| Compound | Space group | System | measured | Functional | Result |
|---|---|---|---|---|---|
| Li$_{3}$YIn$_{4}$ | R$\bar{3}$m, #166 | - | - | r2SCAN+rVV10, from the optical spectrum | ω$_{p}$,intra 4.88 eV |
| rhombohedral diantimony tritelluride | - | - | band gap 0.3 eV (300 K) | hybrid DFT (HSE06) | calculated bandgap energy 0.6 eV |
| Cu$_{2}$SeCl | I$\bar{4}$2d, #122 | - | - | hybrid DFT (HSE06) | calculated bandgap energy 0.0 eV |
| Sr$_{2}$Cu$_{5}$Al$_{5}$(100) | Cmmm, #65 | - | - | DFT (r2SCAN) | E$_{surf}$ 1.2 J/m2 |
| Ho$_{4}$Zr$_{3}$O$_{12}$ | P$\bar{1}$, #2 | - | - | r2SCAN+rVV10 | mass density 7.60 g/cm^3; energy relative to the most stable decomposition products -38 meV per atom |
| AgAl$_{3}$As$_{2}$Te$_{2}$ | P$\bar{4}$m2, #115 | - | - | TASK | calculated direct–fundamental bandgap difference (TASK) 0.14 eV |
| perovskite cadmium hafnate | - | - | - | DFT (r2SCAN) | lattice contribution to the thermal conductivity along a at 300 K (Boltzmann transport, r2SCAN functional) 3.55 W/(m·K); BTE-calculated b-direction phonon thermal conductivity κ$_{ph}$ at 300 K in r2SCAN 3.73 W/(m·K); c-axis lattice thermal conductivity at 300 K from the Boltzmann transport equation with r2SCAN 3.59 W/(m·K); cutoff MFP giving half of the total lattice thermal conductivity at 300 K by the BTE with the r2SCAN meta-GGA 10.0 nm; isotopically pure average lattice thermal conductivity at 300 K (r2SCAN, BTE) 3.65 W/(m·K); proportion of heat-carrying phonon scattering due to four-phonon interactions in an r2SCAN BTE calculation at 300 K 21.1 % |
| Sr$_{2}$FeAl$_{3}$O$_{8}$ | P2$_{1}$, #4 | - | - | r2SCAN+U | calculated lowest direct bandgap 3.63 eV; calculated E$_{gap}$ with SO coupling 3.62 eV |
| zircon-type YAsO4 | I41/amd | (100) surface | - | DFT (r2SCAN) | E$_{surf}$ 0.7 J/m2 |
| CsAcNb$_{2}$O$_{7}$ | P4/mmm, #123 | - | - | DFT (r2SCAN) | incompressibility 83 GPa |
| ZrSnTe4 | Cmc21 | - | - | hybrid DFT (HSE06) | calculated lowest direct bandgap 0.84 eV |
| ScTe2 | Immm | - | - | Boltzmann equation in r2SCAN+U+rVV10 | wave-like tunneling fraction of the lattice thermal conductivity at 300 K from the Boltzmann transport equation with r2SCAN+U 4.62 %; mean phonon Γ/ω at 300 K (r2SCAN+U BTE) 3.01 % |
| Cd$_{2}$GeSiP$_{4}$ | I$\bar{4}$, #82 | gap: HSE06, wavelength: 589, thickness: 500 | - | r2SCAN with independent particles and HSE06's gap, where absorption reaches 1 per μm | photon energy at which the absorption coefficient reaches 1 μm⁻¹ 2.36 eV |
| Ag2GaAlO4 | P-3m1 | (10-10) surface | - | DFT (r2SCAN) | E$_{vac}$ − E$_{VBM}$ 5.5 eV |
| AgHg$_{2}$InSe$_{4}$ | Cm, #8 | - | - | DFT (r2SCAN) | incompressibility 45 GPa |
| Ag$_{2}$ZnSiTe$_{4}$ | I$\bar{4}$2m, #121 | - | - | r2SCAN+rVV10 | phonon thermal conductivity κ$_{ph}$ in the direction where it is highest, from the Boltzmann equation with r2SCAN at 300 K 1.37 W/(m·K) |
| Bi2Ru2O7 | Fd-3m | wavelength: 633, thickness: 10 | - | DFT (PBEsol) | redness (a*) 15; b* value -23; C*$_{ab}$ 27; fraction of incident solar radiation absorbed by a flat surface 46 %; visible light transmittance of a film 10 nm thick 82 %; hyperbolic window width ΔE 0.00 eV |
| spinel ZnSc$_{2}$S$_{4}$(111) | - | - | - | DFT (r2SCAN) | E$_{surf}$ 0.8 J/m2 |
| tetragonal zircon bismuth vanadium tetraoxide | I4$_{1}$/amd, #141 | - | density 6.25 g/cm³ (dreyerite, X-ray) | DFT (r2SCAN) | mass density 6.26 g/cm^3; energy relative to the most stable decomposition products -61 meV per atom; atomisation energy per atom 5.17 eV/atom |
| ThCu$_{4}$Al$_{8}$ | I4/mmm, #139 | - | - | DFT (r2SCAN) | V/N 15 A^3/atom |
| Tl$_{2}$GeSe$_{3}$ | P$\bar{1}$, #2 | - | - | strained cells' stresses (r2SCAN+rVV10) | input longitudinal modulus for the AMSET calculation 32 GPa |
| Co$_{5}$Ga$_{6}$ | Immm, #71 | - | - | r2SCAN, with independent particles | imaginary refractive index k of the film at 193 nm 2.74; real part of the film's complex refractive index at 193 nm 2.26; thickness for OD 3 at 193 nm 38 nm |
| CaTi(BO$_{3}$)$_{2}$ | R$\bar{3}$, #148 | - | - | DFT (r2SCAN) | mass density 3.27 g/cm^3; energy relative to the most stable decomposition products 4 meV per atom; atomisation energy per atom 6.64 eV/atom |
| Y3TaO7 | C2221 | - | - | MPB, on r2SCAN with the gap of HSE06 | min. wavelength for anomalous dispersion (negative β$_{2}$) in a waveguide 573 nm |
| 1T-zirconium disulphide | - | - | - | r2SCAN+rVV10 | magnetic moment 0.0 μ_B/atom |
| hafnium carbodiimide | Pbcn, #60 | - | - | a fit to the RPA's screening (on r2SCAN's bands) | reciprocal screening length 1.19 Å⁻¹ |
| Cu5Si2 | Cmcm | - | - | r2SCAN, from the optical spectrum | ω$_{p}$,intra 7.63 eV |
| ZnMnSi$_{2}$O$_{6}$ | C2/c, #15 | - | - | DFT (r2SCAN) | mass density 4.09 g/cm^3; energy relative to the most stable decomposition products 20 meV per atom; atomisation energy per atom 5.63 eV/atom |
| CuZn$_{2}$AlS$_{4}$ | I$\bar{4}$2m, #121 | - | - | Boltzmann equation in r2SCAN | proportion of κ$_{L}$ due to wave-like phonon tunnelling at 300 K (Boltzmann equation, r2SCAN) 1.31 %; κ$_{L}$,max/κ$_{L}$,min at 300 K (r2SCAN, BTE) 1.01; worst-direction phonon thermal conductivity k$_{ph}$ at 300 K (Boltzmann transport, r2SCAN) 12.13 W/(m·K); average phonon broadening relative to mode frequency at 300 K from the BTE with the r2SCAN functional 2.39 %; average κ$_{L}$ (r2SCAN, 300 K) 12.18 W/(m·K) |
| Nb$_{9}$Co$_{4}$Ge | I4/mcm, #140 | - | - | DFT (r2SCAN) | V/N 16 A^3/atom |
| Ru$_{3}$Si(110) | P4/mmm, #123 | - | - | DFT (r2SCAN) | E$_{surf}$ 2.5 J/m2 |
| LaFeGe$_{3}$ | I4mm, #107 | - | - | DFT (r2SCAN) | rigidity modulus 52 GPa; Young's modulus (Y) 129 GPa |